Simulation summary

According to optB88-vdW//rev-vdW-DF2, the O-transfer step from adsorbed CH₃NCH₂O to the Cu(111) surface, CH₃NCH₂O* → CH₃NCH₂* + O* (remark: the same calculation in rev-vdW-DF2 missed its lab check) has an ETS − EIS, with the adsorbed reactant as initial state of 0.60 eV.